a bilayer of GaSe-type GaInSe2 (Se-In-Ga-Se from the bottom) on GaSe-type GaInSe2 (Se-Ga-In-Se from the bottom) in AbbA AccA stacking (anion positions in capital letters, lowest atomic plane first) was studied in r2SCAN+rVV10 (remark: not checked against measurements), where its energy relative to AbbA BaaB stacking equals 71.98 meV per unit cell and its vertical distance between the nearest atomic planes of adjacent layers equals 3.847 Å. an antiparallel bilayer of GaSe-type AlTe in AbbA AccA stacking (anion positions in capital letters, lowest atomic plane first) was studied in LDA (remark: not checked against measurements), where its energy relative to AbbA BaaB stacking equals 69.91 meV per unit cell and its vertical distance between the nearest atomic planes of adjacent layers equals 4.170 Å. a bilayer of GaSe-type Ga2SSe (Se-Ga-Ga-S from the bottom) on GaS with its upper layer shifted 5/6 of the cell's long diagonal from AbbA AccA stacking (sites lettered from the bottom, anions in capitals, strained to a common lattice, AbbA BaaB is at 1/3) was studied in r2SCAN+rVV10 (remark: not checked against measurements), where its energy relative to AbbA BaaB stacking equals 39.43 meV per unit cell, its vertical distance between the nearest atomic planes of adjacent layers equals 3.616 Å and its potential step (top vacuum minus bottom vacuum) equals -224.6 mV.